Calculated properties

* post-reaction complex of the ligand exchange GeCl$_4$ + Al(C$_2$H$_5$)$_3$ → GeCl$_3$CH$_2$CH$_3$ + Al(C$_2$H$_5$)$_2$Cl in the gas phase, total electron spin 0: ωB97X-D3(BJ) Ge–Cl distance (bond broken in the reaction) 3.52 angstrom, Ge-Cl Mayer bond order (bond broken by the reaction) 0.06, Al–C distance (bond broken in the reaction) 4.51 angstrom, Al-C Mayer bond order (bond broken by the reaction) 0.00, d(Ge–C) for the bond formed by the reaction 1.92 angstrom, Ge-C Mayer bond order (bond formed by the reaction) 1.06